{"compound": "a-Ga-Zn-O (cation ratio Ga:Zn = 5:1)", "system": "Ga atom (bonded to 4 O; 2.75 Å from the defect) (the higher in shift of 2 such) at interstitial H (charge -1; as a hydroxyl; nearest metals Zn at 2.2 Å, Ga at 2.6 Å, Ga at 2.7 Å, Ga at 2.8 Å and Ga at 2.9 Å)", "method": "r2SCAN", "remark": "not checked against measurements; a learned potential made the glass; metals trap two of the electrons; includes a lasting rearrangement of the glass; without the cell's charged background, about 0.2 eV higher per unit of positive charge; with the core hole its sign may differ", "initial-state Ga 1s binding energy relative to the average for gallium in the defect-free film [eV]": -0.09, "Ga 1s binding energy shift without final-state effects, relative to the same atom in the absence of the defect [eV]": -0.32}